Simulation summary

Q: What does r²SCAN give for Zn4Ba3Si4 (space group Immm)?
A: The CIE L* is 75, the a* is -1, the b* is 0.00 and the C*_ab is 1.

Task: estimate the r²SCAN result for Zn2Cu2PtNi2 (space group C2/m).
Answer: mean ε2 over 800–2500 nm (interband only, no Drude term) 40

Task: estimate the r²SCAN+rVV10 result for AlCuCOCl4 (space group P-1).
Answer: hole effective mass at 21° from [1−10] 15 m0, m_h at 18° to [001] 20 m0 and hole effective mass at 5° from [110] 46 m0

Task: estimate the HSE result for WTl3F6 (space group C2/m).
Answer: calculated band-gap energy 1.42 eV

Q: What does r²SCAN+U give for ScCo2La3O9 (space group P-3m1)?
A: The m_h (∥ ab) is 4.1 m0 and the m_h* (∥ c) is 4.8 m0.

Q: What does r²SCAN give for Zn2CuNi9 (space group P4/mmm)?
A: The μ_0M_s is 0.41 T and the P(E_F) is -44 %.

Q: What does r²SCAN give for RhV2C (space group R3m)?
A: The ω_p is 4.09 eV, the rms electron group velocity at E_F is 3.28 ×10⁵ m/s, the ρλ is 11.3 ×10⁻¹⁶ Ω m², the minimum plasma energy ħω_p is 2.59 eV, the ω_p,max is 4.67 eV and the best-axis ρλ is 8.94 ×10⁻¹⁶ Ω m².

Q: What does r²SCAN give for Ag5PTe2S4 (space group Amm2)?
A: The calculated band-gap energy (incl. SOC) is 0.00 eV.

Task: estimate the r²SCAN result for La2PtSi (space group Amm2).
Answer: distance between the nearest platinum and silicon atoms 2.67 Å, distance between the nearest lanthanum and platinum atoms 3.13 Å and distance between the nearest lanthanum and silicon atoms 3.14 Å

Q: What does r²SCAN give for Rh9WTa2 (space group P4/mmm)?
A: The Fermi-level DOS including spin-orbit effects is 0.48 per eV per atom and the cohesive energy per atom with spin-orbit coupling (SOC) is 6.34 eV atom⁻¹.

Task: estimate the r²SCAN result for V2FeO6 (space group P4_2nm).
Answer: Néel temperature T_N 158 K, mean-field ordering temperature 240 K, Curie–Weiss θ -27 K, spin wave (SW) bandwidth W_SW 143 meV and maximum magnon propagation speed 7.9 km/s

Task: estimate the r²SCAN+rVV10 result for Rb4GeTcS6 (space group P1).
Answer: density of states effective mass for electrons 5.8 m0, effective conduction band density of states (300 K) 3.5e+20 cm^-3, ΔE to next CB (same spin) 0.00 eV, effective hole mass 32 m0, hole density-of-states effective mass 12 m0 and effective density of states in the valence band at room temperature 1.1e+21 cm^-3

Q: What does r²SCAN + spin-orbit coupling give for IrMn4V5 (space group P4/mmm)?
A: The magnetocrystalline anisotropy constant is 1.98 MJ/m³ and the MAE is 0.18 meV per magnetic atom.

Q: What does r²SCAN shifted to the HSE06 gap give for NpBaLi2F8 (space group C2)?
A: The n (λ = 589 nm, E at 10° to c) is 1.51, the principal refractive index at 589 nm (axis close to the bc-plane normal) is 1.52 and the b-axis refractive index at 589 nm is 1.54.

Q: What does r²SCAN give for Au4PdMg (space group C2/m)?
A: The electronic DOS at the Fermi energy is 0.28 per eV per atom.

Task: estimate the r²SCAN result for IrLa2LiO6 (space group P2_1/c).
Answer: elastic stiffness constant C46 2.0 GPa

Q: What does r²SCAN give for Au2CuV (space group P4/mmm)?
A: The 450 nm reflectance is 60 %, the 550 nm reflectance is 63 %, the 633 nm reflectance is 63 % and the 650 nm reflectance is 64 %.

Q: What does r²SCAN give for La2RhPt (space group Amm2)?
A: The calculated band-gap energy is 0.00 eV.

Task: estimate the r²SCAN+U result for CrMoF6 (space group R-3).
Answer: distance between the nearest chromium and fluorine atoms 1.91 Å and distance between the nearest molybdenum and fluorine atoms 2.06 Å

Q: What does r²SCAN give for ReRb2H9 (space group P-62m)?
A: The ΔE(VB1–VB2) is 0.00 eV.

Q: What does r²SCAN give for Zn2AcSr (space group Fm-3m)?
A: The ω_p is 4.65 eV, the rms electron group velocity at E_F is 6.73 ×10⁵ m/s and the ρλ is 16.1 ×10⁻¹⁶ Ω m².

Q: What does r²SCAN give for InAu3Ba2Ge4 (space group P-4m2)?
A: The ω_p is 4.05 eV, the rms electron group velocity at E_F is 6.89 ×10⁵ m/s, the ρλ is 21.9 ×10⁻¹⁶ Ω m², the minimum plasma energy ħω_p is 2.47 eV, the ω_p,max is 4.64 eV and the best-axis ρλ is 17.1 ×10⁻¹⁶ Ω m².

Q: What does r²SCAN+rVV10 shifted to the HSE06 gap give for Ho3PmLi4Te8 (space group R-3m) (remark: 4f levels left out)?
A: The calculated blueshift of the absorption onset from the bandgap is 1.24 eV, the direct absorption onset at α = 10 μm⁻¹ is 2.82 eV, the coefficient of direct absorption for 589 nm light is 0.13 per μm and the ideal solar cell efficiency for a 0.5 μm thick absorber with direct absorption only is 7.3 %.

Task: estimate the r²SCAN result for Ir2Ti (space group Cmmm).
Answer: principal EFG component V_zz at the Ti site -0.62 ×10²¹ V/m², EFG asymmetry (Ti) 0.77, absolute value of the nuclear quadrupole coupling constant of titanium 3.68 MHz and max. NQR freq. (Ti) 0.738 MHz